crystal; system; theory; remark; solution energy (taking up bixbyite Sc2O3 and giving off monoclinic ZrO2) [eV per Sc]
free-standing (001) slab of monoclinic (P21/c) ZrO2 with 6 cation layers; (2×1) slab cell, clean, 2 Sc-for-Zr substitution and 1 V_O per 54 Å² surface unit cell, dopants at the slab centre; one-shot HSE06 on r²SCAN+rVV10 orbitals and geometries; "not checked against measurements; the doped film is only metastable; includes a rearrangement of a face"; 0.665